Calculations on La2Bi in I4/mmm (element: F) with r2SCAN yield a size of the change of volume for each F atom added of 5.3 Å³. With r²SCAN+rVV10, we obtain for La3SbSe2 in P63/mmc (element: F) a size of the change of volume for each F atom added of 5.8 Å³. With r²SCAN+rVV10, we obtain for Ac5SbSe4 in No. 139 (element: F) a size of the change of volume for each F atom added of 5.1 Å³. With r2SCAN, we obtain for Ca3HgN in No. 63 (element: F) a size of the change of volume for each F atom added of 9.7 Å³.